Calculated properties

Q: What does DFT (PBEsol) give for Rb2TeSeS4 (space group P1) (+2.4% uniaxial strain along [001])?
A: The electron effective mass is 0.86 m₀.

Q: What does DFT-LDA give for monoclinic C<sub>6</sub>H<sub>8</sub>N<sub>2</sub> (space group P2<sub>1</sub>/c)?
A: The electron effective mass is 2.06 m₀.

Task: estimate the MS2 result for trigonal PbTeWO<sub>6</sub> (space group P3).
Answer: electron effective mass 0.92 m₀

Q: What does DFT (PBEsol) give for TiCoBi (space group F-43m)?
A: The electron effective mass is 2.04 m₀.

Q: What does DFT (PBEsol) give for Lu2Cu2SrPbS6 (space group Amm2)?
A: The electron effective mass is 0.62 m₀.

Q: What does PBEsol+D3 give for triclinic C<sub>7</sub>H<sub>5</sub>Br<sub>2</sub>NO<sub>2</sub> (space group P-1) (external pressure of 3 GPa) (remark: doubtful)?
A: The electron effective mass is 5.64 m₀.

Q: What does rev-vdW-DF2 give for trigonal AsAl<sub>4</sub>B<sub>3</sub>N<sub>8</sub> (space group P3m1)?
A: The electron effective mass is 0.79 m₀.

Task: estimate the DFT-LDA result for rhombohedral Ca<sub>2</sub>AuO<sub>2</sub>Cl (space group R-3m) ((0001) plane strained biaxially by -1%).
Answer: electron effective mass 0.48 m₀

Task: estimate the rVV10 result for Si2H4O2SSe (space group Pc) (at 2 GPa) (remark: doubtful).
Answer: electron effective mass 0.83 m₀

Task: estimate the WC result for Sr2NiPtO6 (space group P-3m1) (on the lattice of Ba2NiPtO6).
Answer: electron effective mass 1.43 m₀

Task: estimate the r2SCAN meta-GGA result for orthorhombic LuIn<sub>2</sub>Ga<sub>2</sub>N<sub>5</sub> (space group Immm).
Answer: electron effective mass 0.13 m₀

Task: estimate the HLE16 result for rhombohedral Cd<sub>6</sub>S<sub>5</sub>Se (space group R3m).
Answer: electron effective mass 0.24 m₀

Q: What does r2SCAN meta-GGA give for Sr12Si3GeO4 (space group Pm)?
A: The electron effective mass is 0.19 m₀.

Q: What does DFT (PBEsol) give for monoclinic NaGaCl<sub>3</sub>Br (space group Cc)?
A: The electron effective mass is 0.62 m₀.

Task: estimate the r²SCAN+D3(BJ) result for tetragonal Li<sub>2</sub>MgZnF<sub>6</sub> (space group P4/mmm).
Answer: electron effective mass 0.62 m₀

Q: What does TPSS give for orthorhombic Cs<sub>4</sub>Au<sub>2</sub>PSb (space group Amm2)?
A: The electron effective mass is 0.48 m₀.

Q: What does HISS give for Zr2PtS6 (space group C2/m) (at 6 GPa) (remark: doubtful)?
A: The electron effective mass is 0.67 m₀.

Q: What does HSE06 hybrid DFT give for scheelite-type calcium molybdate (space group I4<sub>1</sub>/a) ((100) plane strained biaxially by +0.8%)?
A: The electron effective mass is 2.31 m₀.

Task: estimate the r2SCAN meta-GGA result for Cd3Zn5S4Se4 (space group P3m1) (at 2 GPa).
Answer: electron effective mass 0.16 m₀

Q: What does PBEsol+U give for monoclinic hafnium germanate (HfGeO<sub>4</sub>) (space group Cm)?
A: The electron effective mass is 0.51 m₀.

Q: What does DFT-LDA give for CsSrBi (space group P4/nmm) (at 1 GPa)?
A: The electron effective mass is 0.17 m₀.

Task: estimate the r²SCAN+D3(BJ) result for triclinic C<sub>28</sub>H<sub>26</sub>Pb<sub>2</sub> (space group P-1) (remark: doubtful: two programs disagree under rVV10).
Answer: electron effective mass 2.17 m₀

Q: What does HSE06 hybrid DFT give for cubic CsNa<sub>2</sub>As (space group Fm-3m)?
A: The electron effective mass is 0.11 m₀.

Q: What does DFT (PBEsol) give for NaAuO2 (space group Cmcm) (+2% uniaxial strain along [010])?
A: The electron effective mass is 0.72 m₀.

Task: estimate the PBEsol+U result for MgPb3Se2Te2 (space group Cmm2).
Answer: electron effective mass 0.13 m₀

Q: What does vdW-DF give for tetragonal C<sub>4</sub>H<sub>12</sub>Cl<sub>2</sub>CoN<sub>20</sub> (space group P4nc) (external pressure of 16 GPa)?
A: The electron effective mass is 1.18 m₀.

Task: estimate the r²SCAN-L result for tetragonal SrZrN<sub>2</sub> (space group I-42d) (external pressure of 1.5 GPa).
Answer: electron effective mass 0.60 m₀

Task: estimate the r2SCAN meta-GGA result for rhombohedral Mg<sub>4</sub>SnSe<sub>5</sub> (space group R-3m) (shear strain of +2.25% between the [0001] and [11-20] directions) (remark: doubtful).
Answer: electron effective mass 0.29 m₀

Task: estimate the DFT (PBEsol) result for gaspéite (nickel(II) carbonate) (+2% strain along [1-100], no Poisson relaxation) (remark: not the ground state; doubtful).
Answer: electron effective mass 2.47 m₀

Task: estimate the r²SCAN+rVV10 result for W2Mo2SeTe7 (space group Cm).
Answer: electron effective mass 0.67 m₀

Task: estimate the DFT (PBEsol) result for monoclinic SrGaTaO<sub>5</sub> (space group C2/c) (under uniaxial strain of -0.75% in the [010] direction).
Answer: electron effective mass 0.68 m₀

Task: estimate the DFT (PBEsol) result for MnGa2S2Se2 (space group P1).
Answer: electron effective mass 0.75 m₀